Crystal & Case & Functional & Remark & C_Q(⁷¹Ga) [MHz] \\
\hline
low-density amorphous InGaZnO4 (5.24 g/cm³) & Ga atom (bonded to 4 O; 3.59 Å from the defect) at interstitial H (charge -1; as a hydroxyl; nearest metals Zn at 2.4 Å, In at 2.6 Å, In at 3.0 Å, Ga at 3.2 Å and Ga at 3.2 Å) & HSE06 on r2SCAN geometries & such values missed their lab check; a learned potential made the glass; metals trap two of the electrons, and in HSE06 such forms are almost never as stable as charge +1; includes a lasting rearrangement of the glass & 20.6 \\